{"formula": "CN* on Ru(10-11)", "xc": "r2SCAN+rVV10//rev-vdW-DF2", "remark": "the same calculation in rev-vdW-DF2 missed its lab check", "formation energy (against CH4(g), NH3(g) and H2(g)) [eV]": 1.23}